Calculated properties

According to DFT (r2SCAN), OsC2 (Pmmn) has a theoretical band gap of 0.00 eV.
According to DFT (PBE), MoW2Nb (Pm) (at 6 GPa) has a DOS within ~0.2 eV of EF of 0.424 states/eV per atom and a mean carrier speed at the Fermi energy of 7.596 10⁵ m/s.
According to HSEsol, sigma-Ni2P2O7 (P21/c) (+1% biaxial strain in the (001) plane) (remark: not the ground state) has a magnetization M of 0.36 Bohr magnetons per atom.
According to MACE-MPA-0 (machine-learned potential), Ni3Co3Fe2 (P-4m2) (-0.8% biaxial strain in the (001) plane) has an average volume per atom of 11.2 A^3/atom.